Simulation summary

1. CsWPt5Tl2 (space group P4/mmm): a learned potential, which relaxed it where DFT didn't volume from machine-learning force field relaxation without DFT refinement 22.08 Å^3/atom, ΔE$_f$ (MLIP-only relaxation) -0.192 eV atom⁻¹, energy above hull after MLIP-only relaxation 30 meV per atom
2. CrB-type YbSi (space group Cmcm, No. 63), (111) face: r²SCAN+rVV10 E$_{surf}$ 1.1 J/m²
3. Ni$_2$CsSe$_2$ (space group I4/mmm, No. 139): PBE magnetic moment per atom 0.0 Bohr magnetons per atom
4. GeAsSe (space group Pnna, No. 52): r²SCAN+D4 theoretical E$_{gap}$ 1.9 eV
5. nordenskiöldine (CaSnB$_2$O$_6$): r²SCAN+rVV10 calculated density 4.21 g/cm^3, signed distance to the hull of all other phases (positive above) -15 meV per atom, E$_{coh}$ 6.22 eV atom⁻¹; vs experiment: density = 4.2 g/cm³ (nordenskiöldine)
6. NH$_4$K$_3$I$_4$ (space group I$\bar{4}$3m, No. 217): r²SCAN+rVV10 calculated density 3.47 g/cm^3, signed distance to the hull of all other phases (positive above) 20 meV per atom, E$_{coh}$ 2.97 eV atom⁻¹
7. LiMgPtSb (space group F-43m), (111) surface: r²SCAN+rVV10 E$_{surf}$ 0.8 J/m²
8. ZnIrLaGeSb (space group P4/nmm, No. 129), (001) face: r2SCAN electron work function 4.2 eV